Calculations on Si3O5(OH)2 (C2) with r2SCAN meta-GGA yield a calculated minimum vertical gap between the valence and conduction bands of 6.48 eV.